Computed values

When a surface Ru atom (bonded to H, 6 Al and 4 Ru, and to C of the adsorbate; level with the adsorbate-free surface's top heavy atom; one of 4 alike) beside intact adsorbed Ta(NMe2)5 on bare RuAl(110) (coverage 1.00 per nm²) is calculated with RPBE ΔSCF on r2SCAN+rVV10 geometries (remark: its lab check passed, but had no case like this; at best metastable, as a reacted form is lower), the XPS chemical shift of Ru 3d5/2 from the substrate component is -0.05 eV.